Computed values

formula & symmetry & system & functional & remark & result \\
\hline
bixbyite In$_{2}$O$_{3}$ & - & complex of interstitial O and a Ti-for-In substitution, charge 0, spin 1/2, on the In site with 6 O at a mean 2.19 Å, about C1 symmetry, nucleus: In with 6 O at 2.13 to 2.21 Å, 2.15 Å from the atom with the most spin & r²SCAN on HSE06 geometries & this charge is never the stable one & e²Qq/h of ¹¹⁵In 177 MHz; net unpaired spin inside the atomic Voronoi polyhedron -0.004 electrons \\
ZnGaInO$_{4}$ & P2/m & complex of an O monovacancy and an In monovacancy, Ga and Zn ordered in rows, charge 0, spin 1/2, on the In site with 6 O at a mean 2.19 Å and the O site with 3 In and 1 Zn at a mean 2.12 Å, about Cs symmetry, nucleus: In with 6 O at 2.12 to 2.28 Å, 3.99 Å from the atom with the most spin, mean of 2 alike & HSE & - & e²Qq/h of ¹¹⁵In -137 MHz; EFG asymmetry (V$_{xx}$ − V$_{yy}$)/V$_{zz}$ 0.62; net unpaired spin inside the atomic Voronoi polyhedron 0.000 electrons \\